Computed values

formula  case  theory  remark  result
Al at the Au Σ11 (113) symmetric tilt GB with [1-10] tilt axis (fcc)  one impurity atom per 0.71 nm²  r2SCAN  not checked against measurements; a lower, rearranged form isn't counted  ΔE_seg,FS from substitutional bulk Au, minimum-energy site on either fracture surface, negative if bound -0.26 eV
reaction Mo(C6H6)(CO)3* → Mo(cyclo[CCHCHCHCHCH])(CO)3* + H* on the (110) surface of Mo precovered with 1.7 C6H6 per square nanometre  periodic surface cell of 1.75 square nanometres  rev-vdW-DF2  the barrier may be too high, as the path starts above the reactants' lowest state  carbon-hydrogen distance in the activated complex (bond being broken) 1.36 Å; imaginary frequency of the transition state (magnitude, rigid slab) 650 cm^-1; Q_ads^TS (Bader, net) -2.45 e; ZPE difference between transition state and initial state -0.17 eV
thermally activated ALD of MoSi2 on the silicon-terminated (10-11) plane of its hexagonal form, dosing MoBr4 and then SiH3CH3  doses: 10 Pa for 2 s then 100 Pa for 10 s, with 5 s purges  a mean-field microkinetic model on r²SCAN+rVV10//rev-vdW-DF2 (worse than guessing on published processes)  this model missed its lab check; growth from the precursor alone may be false; some by-products' volatility is assumed; saturation is unsure, as dense layers rebuild the surface; no growth of MoSi2, with solid C favoured; that may be false, as this functional puts deposition too far uphill  net Mo growth per cycle at 200 °C 0.15 atoms/nm²; net Si growth per cycle at 200 °C 0.052 atoms/nm²
Pt(111), with a quarter layer of O in fcc hollows (2×2)  C atom (in C9H9O3Ru; bonded to O and Ru, and to Pt of the surface; C-O 1.17 Å, C-Ru 2.00 Å, C-surface Pt 2.04 Å) of the adsorbed product of the step Ru(dmbd)(CO)3 → C9H9O3Ru* + H* (Ru(dmbd)(CO)3 dissociates at a C-H bond of one of the diene's methyls; dmbd = 2,3-dimethylbutadiene), coverage 0.94 per nm²  r²SCAN ΔSCF on r²SCAN+rVV10 geometries  its lab check passed, but had no case like this; the program warned about the relaxation's electronic state; the product may have lower forms  C 1s binding energy (referenced to the Fermi level, calibrated to one measured line) 286.13 eV
amorphous InGaZnO4 of low density (5.24 g/cm³)  O atom (neighbours Zn at 2.07 Å (which has 4 O), Zn at 2.07 Å (4 O), In at 2.09 Å (4 O), In at 2.21 Å (5 O); 2.73 Å from the defect) at an O vacancy (charge +2; the missing O was bonded to 2 In, 1 Ga and 1 Zn; nearest metals Zn at 1.9 Å, Ga at 2.0 Å, In at 2.3 Å, In at 3.1 Å and In at 3.6 Å)  r²SCAN with half a core hole  such values missed their lab check; a learned potential made the glass; includes a lasting rearrangement of the glass  chemical shift of the O K absorption edge onset vs. the same atom with the defect absent 0.41 eV; O K-edge XAS centroid shift vs. the same atom in the defect-free structure 0.00 eV
wurtzite GaN  (Zn(Ga)–Mn(Ga)) defect complex, charge +1, spin 1, about Cs symmetry, nucleus: Ga with 4 N at 1.90 to 2.04 Å, 3.22 Å from the atom with the most spin, mean of 2 alike  HSE06  the isotropic part lacks core polarization  A_iso(⁶⁹Ga) 24.9 MHz; dipolar hyperfine coupling T(⁶⁹Ga) (A∥ = A_iso + 2T) 1.71 MHz
gaseous tetrahydrofuran (THF)  O atom (bonded to 2 C), molecule in vacuo  all-electron r²SCAN ΔSCF on r²SCAN+rVV10 geometries  -  O 1s CLS relative to O coordinated to 2 H in an isolated H2O molecule -1.92 eV
V_Si near the interface in SiO2/4H-SiC model 4, with SiO2 on both polar faces  site bound to 4 C in 4H-SiC, 6.4 Å from interface 2, where its (000-1) carbon face meets SiO2  HSE06  one site in one model; one charge is only metastable; this method missed its lab check  vertical transition level for charge -3 to -4 above the VBM of 4H-SiC 3.71 eV; energy gained by relaxing the defect in charge state -4 from the geometry of charge state -3 0.43 eV; vertical transition level for charge -4 to -3 above the VBM of 4H-SiC 2.89 eV; energy gained by relaxing the defect in charge state -3 from the geometry of charge state -4 0.39 eV; mass-weighted structural difference between the equilibrium geometries in charge states -3 and -4 1.0 amu^½ Å